Relaxed structures from a DFT study of Ni on In's site at the In core of the 90° Shockley partial in InP (F-43m)

They can include metastable forms and reference structures, such as a clean host or a free molecule. Learned potentials proposed many of the starting structures, and made any amorphous part.

The defect in the dipole's cell (In287NiP288, charge +1), relaxed in r2SCAN:
576
Lattice="20.4103 -20.5032 0.021 22.9027 20.5032 -0.0398 0 0 16.707" pbc="T T T"
P 11.42 -10.683 0.018
P 21.134 -7.262 0.001
P 28.305 -7.259 0.003
In 8.988 -6.351 0.006
In 23.543 -6.399 0.001
In 30.703 -6.418 0.022
P 30.781 -3.853 0.006
P 37.704 -3.918 -0.003
P 16.442 -3.829 0
P 23.681 -3.838 -0.005
In 18.889 -2.99 0.002
P 3.561 -0.456 0.029
P 19.228 -0.444 0.023
In 21.661 0.435 -0.009
In 8.58 0.479 0.044
P 36.892 2.935 -0.01
P 22.028 2.98 -0.008
In 17.289 3.851 -0.012
In 24.453 3.859 -0.013
P 17.402 6.406 0.001
P 24.584 6.415 -0.007
P 31.88 6.351 0.036
In 34.308 7.238 -0.01
In 19.798 7.26 -0.008
In 27.008 7.263 -0.003
P 12.657 9.829 -0.017
P 19.832 9.817 0.001
P 27.057 9.827 -0.009
In 15.053 10.65 0.03
In 22.228 10.682 -0.013
In 29.479 10.687 0.004
P 22.187 13.243 -0.019
P 29.47 13.257 -0.02
In 17.402 14.038 -0.006
In 24.592 14.095 -0.027
In 19.653 17.499 -0.035
In 31.86 3.773 0.109
P 15.014 13.196 0.087
In 14.048 0.638 0.21
In 33.187 -3.079 0.287
P 33.939 -0.608 0.898
Ni 11.766 0.73 1.63
P 36.013 -0.622 1.739
P 12.709 -3.733 1.995
P 30.035 -0.493 2.002
In 25.333 0.443 1.99
In 40.879 0.449 2.037
P 11.511 2.896 1.98
In 6.827 3.88 2.027
In 9.094 7.292 2.045
In 23.245 17.512 2.043
P 22.885 20.062 2.043
P 17.65 -17.507 2.087
In 20.062 -16.647 2.092
P 19.927 -14.095 2.092
P 27.118 -14.076 2.081
In 15.035 -13.273 2.096
In 22.332 -13.24 2.09
P 15.039 -10.694 2.094
P 22.292 -10.684 2.088
P 29.458 -10.672 2.086
In 31.864 -9.878 2.088
In 10.213 -9.787 2.109
In 17.463 -9.824 2.094
In 24.691 -9.822 2.089
P 17.51 -7.255 2.097
P 24.721 -7.267 2.086
P 31.847 -7.343 2.092
P 10.231 -7.202 2.096
In 19.938 -6.406 2.091
In 27.119 -6.418 2.085
In 12.663 -6.308 2.057
P 27.22 -3.86 2.074
P 5.234 -3.834 2.093
P 20.076 -3.845 2.094
In 36.519 -3.135 2.101
In 7.669 -2.992 2.109
In 22.501 -2.973 2.078
In 29.616 -3.035 2.091
In 15.196 -2.947 2.061
P 7.291 -0.433 2.071
P 15.533 -0.401 2.073
P 22.879 -0.428 2.056
In 4.806 0.433 2.062
In 18.005 0.426 2.085
P 4.455 2.979 2.07
P 18.429 2.965 2.078
P 25.679 2.988 2.06
In 35.55 3.714 2.077
In 20.838 3.838 2.076
In 28.141 3.817 2.069
In 13.753 4.008 2.053
P 35.512 6.309 2.066
P 20.976 6.397 2.082
P 28.23 6.385 2.078
P 13.838 6.528 2.08
In 30.668 7.226 2.127
In 16.248 7.282 2.091
In 23.381 7.269 2.08
P 16.252 9.825 2.113
P 23.429 9.83 2.079
P 30.701 9.808 2.092
In 18.643 10.672 2.091
In 25.841 10.686 2.076
P 18.596 13.224 2.091
P 25.815 13.249 2.065
In 20.983 14.09 2.072
In 28.233 14.105 2.067
P 20.856 16.648 2.054
In 34.229 -6.526 2.222
P 33.032 2.882 2.248
P 34.168 -3.989 2.411
In 32.342 0.416 2.643
P 11.756 -0.244 3.658
In 28.805 0.427 4.033
In 37.103 0.428 3.99
In 10.44 3.915 4.019
In 11.539 -2.795 4.096
P 3.623 -0.447 4.15
P 26.413 -0.437 4.123
P 39.591 -0.433 4.055
In 1.194 0.434 4.144
In 21.668 0.433 4.148
In 14.337 0.499 4.126
P 14.865 3.021 4.127
P 36.864 2.97 4.146
In 24.464 3.846 4.147
In 39.308 3.836 4.127
P 10.277 6.457 4.132
P 24.462 16.651 4.136
In 19.653 17.529 4.13
P 21.268 -17.52 4.176
In 23.664 -16.657 4.174
P 16.287 -14.109 4.178
P 23.526 -14.107 4.178
In 18.707 -13.247 4.178
In 25.917 -13.247 4.171
P 11.421 -10.694 4.191
P 18.681 -10.687 4.176
P 25.864 -10.698 4.176
In 28.257 -9.861 4.174
In 13.836 -9.784 4.175
In 21.094 -9.831 4.176
P 21.137 -7.273 4.173
P 28.249 -7.322 4.177
P 13.863 -7.2 4.158
In 30.661 -6.582 4.187
In 16.305 -6.359 4.178
In 23.542 -6.404 4.171
In 9.02 -6.301 4.186
P 30.637 -4.06 4.165
P 37.715 -3.894 4.201
P 16.399 -3.789 4.179
P 23.674 -3.848 4.163
P 9.035 -3.702 4.18
In 3.965 -3.002 4.174
In 18.864 -2.97 4.171
In 26.079 -2.986 4.159
P 19.201 -0.422 4.18
In 8.095 0.624 4.183
P 29.342 2.944 4.179
P 22.036 2.978 4.154
P 8.008 3.122 4.161
In 17.278 3.837 4.167
P 31.875 6.344 4.24
P 17.393 6.396 4.181
P 24.593 6.409 4.16
In 34.309 7.223 4.161
In 12.654 7.323 4.171
In 19.792 7.251 4.172
In 27.016 7.266 4.162
P 19.829 9.809 4.175
P 27.068 9.834 4.161
P 12.644 9.857 4.177
In 15.058 10.63 4.21
In 22.225 10.678 4.168
In 29.491 10.705 4.172
P 22.185 13.238 4.16
P 29.497 13.285 4.154
In 17.403 14.053 4.185
In 24.588 14.092 4.152
In 31.842 3.765 4.33
P 15.033 13.168 4.263
In 32.923 -3.114 4.489
P 32.239 -0.627 5.128
P 30.156 -0.625 5.946
In 11.333 0.6 5.996
P 36.134 -0.496 6.135
In 40.856 0.435 6.143
P 20.084 -3.843 6.245
P 12.706 -3.707 6.231
In 29.576 -3.119 6.238
In 7.65 -2.998 6.247
In 22.508 -2.976 6.25
P 22.875 -0.43 6.229
In 25.298 0.457 6.229
P 4.438 2.982 6.245
P 25.659 2.999 6.244
P 11.451 3.108 6.225
In 20.86 3.838 6.244
In 28.105 3.847 6.238
P 13.837 6.468 6.249
In 9.088 7.283 6.222
In 23.392 7.265 6.249
In 25.845 10.679 6.25
P 25.811 13.243 6.241
In 20.985 14.101 6.245
In 28.227 14.093 6.239
P 20.854 16.661 6.222
In 23.245 17.523 6.222
P 22.899 20.076 6.184
P 17.629 -17.517 6.257
In 20.048 -16.661 6.262
P 19.918 -14.104 6.268
P 27.108 -14.067 6.27
In 15.08 -13.231 6.269
In 22.324 -13.249 6.268
P 15.058 -10.665 6.257
P 22.283 -10.692 6.268
P 29.459 -10.675 6.262
In 31.857 -9.856 6.292
In 10.218 -9.791 6.279
In 17.481 -9.812 6.262
In 24.681 -9.829 6.262
P 17.525 -7.25 6.251
P 24.706 -7.274 6.264
P 31.847 -7.318 6.3
P 10.23 -7.204 6.276
In 19.949 -6.401 6.257
In 27.106 -6.442 6.266
In 12.662 -6.303 6.251
P 27.181 -3.889 6.261
P 5.222 -3.845 6.263
In 36.515 -3.044 6.274
In 15.202 -2.895 6.282
P 7.189 -0.444 6.278
P 15.463 -0.332 6.317
In 4.742 0.434 6.253
In 17.974 0.442 6.266
P 18.447 2.975 6.251
In 35.647 3.838 6.277
In 6.803 3.895 6.272
In 13.857 3.928 6.259
P 20.987 6.4 6.256
P 28.22 6.406 6.258
P 35.562 6.397 6.252
In 16.241 7.273 6.274
In 30.655 7.252 6.304
P 16.249 9.818 6.298
P 23.433 9.827 6.254
P 30.698 9.825 6.267
In 18.644 10.662 6.264
P 18.604 13.213 6.264
In 34.241 -6.516 6.367
P 33.221 2.94 6.429
P 34.195 -3.973 6.483
In 33.847 0.465 6.816
P 10.576 -0.496 8.14
In 29.088 0.438 8.188
In 37.381 0.404 8.168
P 21.258 -17.523 8.349
In 25.912 -13.205 8.35
P 25.882 -10.656 8.35
In 13.844 -9.806 8.348
In 28.282 -9.81 8.345
P 13.888 -7.233 8.317
In 16.325 -6.386 8.339
P 16.457 -3.826 8.32
P 23.676 -3.831 8.345
In 11.302 -2.987 8.276
In 18.904 -2.977 8.337
In 26.083 -2.955 8.341
P 19.275 -0.435 8.296
P 26.589 -0.423 8.253
P 39.778 -0.446 8.279
In 1.187 0.429 8.332
In 21.697 0.442 8.306
P 36.896 2.936 8.344
P 22.044 2.987 8.335
P 29.372 2.976 8.307
In 39.315 3.848 8.323
In 10.313 3.947 8.338
In 24.465 3.862 8.334
P 24.588 6.417 8.343
P 10.265 6.479 8.319
In 34.307 7.238 8.344
In 12.667 7.286 8.343
In 19.835 7.293 8.349
In 27.01 7.259 8.35
P 12.654 9.822 8.345
P 27.051 9.821 8.345
In 22.243 10.7 8.342
P 29.444 13.236 8.337
P 22.196 13.259 8.336
In 17.403 14.038 8.349
In 24.601 14.107 8.331
P 24.478 16.667 8.312
In 19.656 17.5 8.32
In 23.653 -16.659 8.357
P 16.294 -14.097 8.36
P 23.531 -14.102 8.354
In 18.713 -13.237 8.361
P 11.42 -10.682 8.374
P 18.679 -10.675 8.357
In 21.094 -9.82 8.357
P 21.132 -7.258 8.354
P 28.304 -7.256 8.354
In 8.958 -6.398 8.369
In 23.541 -6.394 8.352
In 30.702 -6.416 8.376
P 30.78 -3.851 8.361
P 37.707 -3.917 8.351
P 8.868 -3.837 8.37
In 3.988 -2.987 8.362
P 3.643 -0.433 8.38
In 8.228 0.468 8.43
P 7.961 3.014 8.35
P 15.009 3.121 8.353
In 17.383 3.918 8.355
P 31.879 6.351 8.389
P 17.442 6.459 8.36
P 19.847 9.844 8.356
In 15.051 10.648 8.388
In 29.472 10.67 8.358
P 15.014 13.195 8.442
In 14.523 0.613 8.546
In 31.858 3.772 8.462
In 33.187 -3.079 8.641
P 33.938 -0.608 9.254
In 12.069 0.616 9.876
P 36.014 -0.622 10.092
P 12.764 -3.749 10.298
In 25.329 0.447 10.344
P 17.658 -17.507 10.44
In 20.072 -16.65 10.447
P 19.932 -14.096 10.445
P 27.096 -14.055 10.431
In 15.038 -13.273 10.448
In 22.338 -13.243 10.447
P 15.041 -10.693 10.441
P 22.293 -10.685 10.441
P 29.452 -10.657 10.435
In 31.861 -9.874 10.445
In 17.465 -9.817 10.445
In 24.691 -9.82 10.442
P 24.718 -7.263 10.439
P 31.847 -7.34 10.446
P 17.508 -7.246 10.446
In 19.935 -6.395 10.442
In 27.116 -6.414 10.437
In 12.68 -6.328 10.387
P 27.214 -3.855 10.427
P 20.074 -3.831 10.443
In 22.5 -2.963 10.43
In 29.612 -3.031 10.444
In 15.28 -2.934 10.409
P 30.026 -0.489 10.355
P 22.872 -0.416 10.407
In 18.253 0.431 10.449
In 40.905 0.449 10.386
P 4.414 2.971 10.427
P 18.5 2.987 10.438
P 25.68 2.991 10.415
P 11.438 3.054 10.4
In 35.551 3.714 10.43
In 28.142 3.819 10.424
In 6.766 3.905 10.421
In 20.891 3.859 10.436
In 13.799 3.964 10.414
P 35.513 6.31 10.42
P 21.002 6.416 10.437
P 28.232 6.387 10.433
P 13.847 6.495 10.442
In 9.068 7.31 10.4
In 16.252 7.283 10.449
In 23.402 7.282 10.436
P 23.439 9.842 10.433
P 30.704 9.809 10.447
In 18.645 10.675 10.446
In 25.85 10.696 10.433
P 18.599 13.228 10.446
P 25.821 13.259 10.423
In 20.986 14.096 10.428
In 28.238 14.117 10.43
P 20.861 16.654 10.409
In 23.251 17.518 10.402
P 22.922 20.072 10.392
In 10.216 -9.784 10.468
P 10.237 -7.197 10.454
P 5.243 -3.822 10.459
In 36.52 -3.134 10.454
In 7.666 -2.932 10.492
P 15.884 -0.44 10.451
In 4.837 0.432 10.492
In 30.669 7.227 10.483
P 16.252 9.826 10.47
In 34.23 -6.525 10.577
P 7.293 -0.384 10.62
P 33.031 2.883 10.601
P 34.169 -3.988 10.764
In 32.337 0.417 10.995
P 12.337 -0.45 12.203
In 37.109 0.43 12.339
In 11.644 -2.911 12.448
P 39.598 -0.431 12.398
In 28.797 0.428 12.39
P 21.264 -17.521 12.54
P 16.289 -14.105 12.531
P 23.526 -14.11 12.538
In 18.71 -13.244 12.53
In 25.916 -13.245 12.539
P 11.424 -10.693 12.547
P 18.68 -10.682 12.529
P 25.861 -10.695 12.532
In 28.253 -9.855 12.529
In 13.84 -9.786 12.524
In 21.095 -9.827 12.529
P 21.132 -7.266 12.526
P 28.247 -7.316 12.529
P 13.868 -7.205 12.505
In 30.659 -6.577 12.539
In 16.308 -6.36 12.538
In 23.539 -6.401 12.526
In 9.038 -6.258 12.543
P 30.635 -4.056 12.516
P 23.667 -3.842 12.519
P 9.075 -3.651 12.547
In 3.969 -2.989 12.54
In 18.88 -2.959 12.533
In 26.074 -2.983 12.514
P 26.401 -0.433 12.483
In 1.207 0.435 12.519
In 14.717 0.393 12.546
In 21.719 0.437 12.542
P 29.339 2.945 12.535
P 14.921 2.973 12.475
P 22.056 2.985 12.526
P 36.868 2.972 12.498
P 7.904 3.075 12.505
In 17.303 3.842 12.513
In 39.312 3.839 12.48
In 24.478 3.854 12.511
In 10.268 3.967 12.484
P 17.409 6.399 12.532
P 24.603 6.417 12.519
P 10.262 6.503 12.481
In 34.31 7.223 12.515
In 12.657 7.317 12.521
In 19.803 7.257 12.524
In 27.024 7.275 12.518
P 19.834 9.814 12.529
P 27.078 9.845 12.516
P 12.645 9.853 12.527
In 22.229 10.683 12.522
In 29.502 10.72 12.526
P 22.189 13.242 12.515
P 29.516 13.303 12.509
In 17.404 14.054 12.54
In 24.592 14.097 12.51
P 24.465 16.656 12.494
In 19.654 17.531 12.484
In 23.664 -16.663 12.552
P 37.716 -3.893 12.554
P 16.417 -3.792 12.55
P 3.633 -0.437 12.563
P 19.272 -0.419 12.616
P 31.875 6.344 12.595
In 15.057 10.631 12.565
P 15.034 13.169 12.618
In 31.841 3.766 12.684
In 32.922 -3.113 12.841
In 8.459 0.567 12.76
P 32.236 -0.625 13.479
In 10.96 0.594 14.054
P 30.155 -0.625 14.299
P 36.134 -0.495 14.483
In 40.843 0.437 14.494
P 11.434 3.074 14.534
P 22.879 20.073 14.537
P 17.626 -17.515 14.614
In 20.046 -16.658 14.621
P 19.917 -14.101 14.623
P 27.107 -14.069 14.636
In 15.08 -13.227 14.622
In 22.326 -13.249 14.625
P 15.056 -10.66 14.614
P 22.283 -10.691 14.622
P 29.456 -10.663 14.618
In 31.857 -9.852 14.64
In 10.217 -9.785 14.633
In 17.48 -9.811 14.618
In 24.683 -9.83 14.62
P 24.705 -7.275 14.618
P 10.239 -7.198 14.625
P 17.521 -7.249 14.614
In 19.946 -6.4 14.617
In 27.106 -6.443 14.621
In 12.677 -6.326 14.614
P 27.181 -3.889 14.614
P 5.24 -3.84 14.613
P 12.744 -3.752 14.615
P 20.081 -3.842 14.615
In 29.575 -3.12 14.591
In 22.505 -2.977 14.614
In 36.514 -3.042 14.626
In 7.654 -2.924 14.623
P 22.882 -0.432 14.632
In 25.303 0.457 14.605
P 4.44 2.977 14.622
P 18.439 2.968 14.614
P 25.662 3 14.61
In 20.851 3.836 14.607
In 28.107 3.849 14.597
In 35.647 3.839 14.629
In 6.812 3.886 14.623
In 13.808 3.9 14.552
P 13.838 6.448 14.588
P 20.983 6.397 14.612
P 28.222 6.409 14.615
P 35.563 6.397 14.604
In 9.081 7.296 14.586
In 16.234 7.263 14.619
In 23.389 7.264 14.605
P 23.434 9.826 14.608
P 30.7 9.829 14.621
In 18.641 10.657 14.617
In 25.847 10.681 14.604
P 18.602 13.208 14.618
P 25.819 13.245 14.595
In 20.982 14.097 14.599
In 28.237 14.104 14.592
P 20.849 16.657 14.576
In 23.239 17.521 14.577
P 31.847 -7.315 14.65
In 34.241 -6.514 14.719
In 15.214 -2.896 14.652
In 4.772 0.427 14.685
In 17.98 0.434 14.693
In 30.656 7.255 14.659
P 16.248 9.81 14.65
P 34.194 -3.971 14.835
P 7.177 -0.412 14.77
P 15.475 -0.343 14.849
P 33.221 2.941 14.781
In 33.847 0.465 15.166
P 11.163 -0.295 16.546
In 29.097 0.436 16.544
In 37.375 0.404 16.52
In 11.371 -2.855 16.637
P 26.603 -0.428 16.615
P 39.769 -0.448 16.63
P 21.258 -17.517 16.711
In 23.658 -16.655 16.715
P 16.291 -14.095 16.714
P 23.533 -14.099 16.714
In 18.71 -13.237 16.714
In 25.919 -13.212 16.712
P 18.678 -10.676 16.711
P 25.885 -10.661 16.709
In 13.843 -9.803 16.71
In 21.093 -9.823 16.71
In 28.284 -9.813 16.706
P 13.883 -7.231 16.697
In 16.32 -6.387 16.707
P 8.934 -3.779 16.705
In 3.98 -2.998 16.701
In 26.087 -2.959 16.697
In 1.135 0.433 16.695
P 8.028 2.999 16.684
P 29.377 2.975 16.663
P 14.88 3.073 16.69
In 10.385 3.934 16.685
In 39.309 3.85 16.676
P 10.279 6.475 16.665
In 12.669 7.295 16.673
P 24.469 16.654 16.663
